Calculated properties

NiYbH3 (Pm-3m) by r2SCAN meta-GGA → volume 8.5 Å³ per atom
Re2W3Ta2Sc2 (I4/mmm) by RPA on RPBE's orbitals, for r²SCAN+rVV10's lowest face → surface energy by the RPA 1.02 J/m²
BeAg2SiSeS3 (Pc) by r²SCAN+rVV10 → bulk modulus 73 GPa
Cu2MgTiO4 (Pmn21) by r2SCAN meta-GGA → volume 11.9 Å³ per atom
AlKTe2 (C2/c) by r²SCAN+rVV10 → density 3.79 g/cm³, energy above competing phases 10 meV/atom, cohesive energy 3.36 eV/atom
Ta3B4As2 (Immm), (001) face by r2SCAN meta-GGA → surface energy 0.16 J/m²
(HCl)(PF5)7 (Amm2) by r²SCAN+rVV10 → formation energy -2.72 eV per atom
Al6AsP5 (Cm) by r²SCAN+rVV10 → formation energy -0.71 eV per atom